DFT results

We ran r2SCAN+rVV10 with HSE06 band edges on Ni(111)/rhombohedral perovskite-type LaAlO3(11−20) and found that its n-type Schottky barrier is 1.60 eV. When Im-3m Mo(110) on P63mc CdS(10-10) is calculated with r2SCAN+rVV10 with HSE06 band edges (remark: this method failed a lab check: a barrier's change between two metals on one substrate), the n-type Schottky barrier is 0.0600 eV and the p-type Schottky barrier is 2.13 eV.